Calculated properties

formula; space group; case; theory; theoretical E_gap [eV]
K3Mg3Mn2Zn7SbP8; Cm; -; HSE06; 1.45
Mn2BO4; Pnma; -; r2SCAN+U; 1.13
Y2MgZrSe6; Fdd2; no spin; r2SCAN+rVV10; 1.17
magnesium cyanamide (MgCN2); Pnma; -; HSE06; 5.72
MgAu2S2; P3_121; -; r2SCAN+rVV10; 2.14
arsenic pentafluoride (AsF5); P6_3/mmc; -; HSE06; 7.60
iron(III) antimonate (FeSbO4); I4_1md; -; r2SCAN+U; 1.88
Sr3LaWN5; P2_1/c; -; r²SCAN; 1.96